MgIrAgIn (P-42m) by DFT-PBEsol → volume 16.8 Å^3/atom